- YSb15Br48(20-1) (Cm): r²SCAN+rVV10 surface formation energy 0.14 J/m²
- Sc3AlB(110) (Pm-3m): r2SCAN meta-GGA surface formation energy 1.52 J/m²
- Hg2SeS (P3m1), (10-12) surface: r²SCAN+rVV10 surface formation energy 0.36 J/m²
- Hf2Nb2C3(10-17) (R-3m): DFT (PBEsol) surface formation energy 2.19 J/m²
- ordered Ba0.25Ca0.75NiS2O8(001) (C2): r²SCAN+U surface formation energy 0.56 J/m²
- GdHI2(0001) (P63/mmc): r²SCAN+rVV10 surface formation energy 0.12 J/m²
- Zr2Fe3Si(10-11) (P63/mmc): r2SCAN meta-GGA surface formation energy 2.47 J/m²
- Sc5GeTe4(01-15) (R-3m): r²SCAN+rVV10 surface formation energy 1.02 J/m²
- BaPt2P3 (P21/c), (10-2) surface: r²SCAN+rVV10 surface formation energy 1.09 J/m²
- Sc2AlSi(111) (Amm2): r2SCAN meta-GGA surface formation energy 1.32 J/m²
- Rh5B4(10-19) (P63/mmc): r2SCAN meta-GGA surface formation energy 2.19 J/m²
- AgGe2As3 (Cc), (101) surface: r2SCAN meta-GGA surface formation energy 0.50 J/m²